face-centered cubic Au(111) on hexagonal La(0001) | r2SCAN+rVV10 | work of separation: 2.98 J/m² | shortest distance across: 2.96 Å | contact potential: 1.88 eV
cubic Ge(110) on orthorhombic GdScO$_3$(001) | r2SCAN+rVV10 | work of separation: 1.54 J/m² | shortest distance across: 1.93 Å